DFT results

Within r2SCAN+rVV10, Dy-doped polar orthorhombic ZrO2 (Pca2₁) with Dy on 6.25% of cation sites and charge-compensating vacancies on 1.56% of O sites (zero external stress, single Zr30Dy2O63 SQS cell, lowest-lying free (unconstrained) switching path found, 32-f.u. cell) (remark: 4f levels left out) is found to have a cell volume per cation at the saddle point of 34.26 Å3 and a computed band gap (at the transition state) of 4.11 eV.
polar orthorhombic (Pca21) Hf0.5Zr0.5O2 with Ca on 6.25% of the cation sites and W on 6.25% of the cation sites (stress-free, one quasi-random Hf14Zr14Ca2W2O64 cell, uniform polarization reversal through the tetragonal structure) was studied in r2SCAN+rVV10, where its cell volume per cation at the saddle point equals 33.90 Å3 and its computed band gap (at the transition state) equals 3.13 eV.
polar o-Hf0.5Zr0.5O2 co-doped on the cation sublattice with Ba (6.25%) and Ta (12.5%) (cell and ions relaxed to zero stress, single Hf13Zr13Ta4Ba2O64 SQS cell) was studied in r2SCAN+rVV10, where its volume per cation equals 34.14 Å3 and its mean polar displacement of the anions from their fluorite sites equals 0.298 Å.
Hf0.5Zr0.5O2 with the monoclinic P21/c structure, Sc acceptors on 6.25% of the cation sublattice, O-site vacancies (1.56%) providing charge compensation (-2% biaxial strain relative to the polar phase's (111) plane, lowest-energy orientation for this phase, one Hf15Zr15Sc2O63 SQS cell) was studied in r2SCAN+rVV10 (remark: the monoclinic phase is strongly distorted), where its volume per cation equals 34.30 Å3 and its in-plane film stress, averaged over the two in-plane directions (tensile > 0) equals -2.2 GPa.
planar-constrained hexagonal h-AlN with 50% of the cations replaced by Sc (Al24Sc24N48 SQS supercell, one configuration, coherent with wurtzite (0001) at -3% biaxial strain) was studied in r2SCAN+rVV10, where its volume per cation equals 21.33 Å3, its c/a equals 1.392 and its in-plane film stress, averaged over the two in-plane directions (tensile > 0) equals -32.5 GPa.
the nonpolar orthorhombic Pbcn polymorph of HfO2 at an Al cation fraction of 6.25% and a compensating O-vacancy site fraction of 1.56% (-2% biaxial strain relative to the polar phase's (001) plane, lowest-energy orientation for this phase, one Hf30Al2O63 SQS cell) was studied in r2SCAN+rVV10, where its volume per cation equals 35.49 Å3 and its in-plane film stress, averaged over the two in-plane directions (tensile > 0) equals -1.9 GPa.
Within r2SCAN+rVV10, orthorhombic antipolar Hf0.5Zr0.5O2 (space group No. 61, Pbca) containing lanthanum on 6.25% of its cation sites and charge-balancing oxygen vacancies on 1.56% of its O sites (0% biaxial strain relative to the polar phase's (001) plane, lowest-energy orientation for this phase, one Hf15Zr15La2O63 SQS cell) is found to have a volume per cation of 34.09 Å3 and an in-plane film stress, averaged over the two in-plane directions (tensile > 0) of 1.6 GPa.
(Y, F)-codoped Pbcn HfO2 with 3.12% of the cations replaced by Y and 1.56% of the anions by F (cell and ions relaxed to zero stress, single Hf31YO63F SQS cell) was studied in r2SCAN+rVV10, where its volume per cation equals 36.60 Å3.
layered hexagonal (held flat) AlN with Zn on 25% of the cation sites and V on 12.5% of the cation sites (stress-free, one quasi-random Al30Zn12V6N48 cell) was studied in r2SCAN+rVV10, where its volume per cation equals 20.45 Å3 and its c/a equals 1.301.
Within r2SCAN+rVV10, ZrO2 (Pca2₁) doped with Ti at 18.8% of the cation sublattice (zero stress, single Zr26Ti6O64 SQS, homogeneous polarization switching via Pbcm, O ions crossing the cation planes) is found to have a cell volume per cation at the saddle point of 32.19 Å3 and a computed band gap (at the transition state) of 3.29 eV.
Within r2SCAN+rVV10, Y/Ta co-doped tetragonal Hf0.5Zr0.5O2 (P42/nmc) with 6.25% Y and 6.25% Ta on the cation sites (0% biaxial strain relative to the polar phase's (001) plane, lowest-energy orientation for this phase, one Hf14Zr14Y2Ta2O64 SQS cell) is found to have a volume per cation of 33.69 Å3 and an in-plane film stress, averaged over the two in-plane directions (tensile > 0) of 0.2 GPa.
Within r2SCAN+rVV10, Pca21-phase Hf0.5Zr0.5O2 doped with 6.25% Y and 6.25% Gd (cation-site basis) and containing 3.12% compensating O vacancies (O-site basis) (cell and ions relaxed to zero stress, single Hf14Zr14Y2Gd2O62 SQS cell) is found to have a volume per cation of 34.31 Å3 and a mean polar displacement of the anions from their fluorite sites of 0.240 Å.
Within r2SCAN+rVV10, orthorhombic antipolar HfO2 (space group No. 61, Pbca) containing barium on 3.12% of its cation sites and charge-balancing oxygen vacancies on 1.56% of its O sites (-2% biaxial strain relative to the polar phase's (111) plane, lowest-energy orientation for this phase, one Hf31BaO63 SQS cell) is found to have a volume per cation of 32.59 Å3 and an in-plane film stress, averaged over the two in-plane directions (tensile > 0) of -7.0 GPa.
Sc-doped wurtzite AlN with Sc on 8.33% of cation sites ((0001)-oriented film at 0% biaxial strain, single Al44Sc4N48 special quasirandom structure, lowest unconstrained polarization-switching path found for 48 formula units) was studied in r2SCAN+rVV10, where its cell volume per cation at the saddle point equals 21.65 Å3, its c/a ratio at the saddle point equals 1.612 and its computed band gap (at the transition state) equals 4.20 eV.
Within r2SCAN+rVV10, polar orthorhombic (Pca21) Hf0.5Zr0.5O2 with Fe on 6.25% of the cation sites and compensating vacancies on 1.56% of the O sites (stress-free, one quasi-random Hf15Zr15Fe2O63 cell, uniform polarization reversal with oxygen crossing the cation planes, through Pbcm) is found to have a cell volume per cation at the saddle point of 32.69 Å3 and a computed band gap (at the transition state) of 1.78 eV.
Within r2SCAN+rVV10, t-phase ZrO2 (P42/nmc) with 6.25% Sc (cation-site basis) and 1.56% compensating O vacancies (O-site basis) (+3% biaxial strain relative to the polar phase's (111) plane, lowest-energy orientation for this phase, one Zr30Sc2O63 SQS cell) (remark: the tetragonal cell is distorted, and is tetragonal only on average) is found to have a volume per cation of 34.51 Å3 and an in-plane film stress, averaged over the two in-plane directions (tensile > 0) of 4.2 GPa.